Compound	Space group	System	Functional	Average distance from Pd to its 6 nearest neighbors [Å]	Average distance from Au to its 6 nearest neighbors [Å]
monoclinic Ba3PtPd4Au4	C2/m, #12	1 + 1 superlattice	DFT (r2SCAN)	2.831	2.822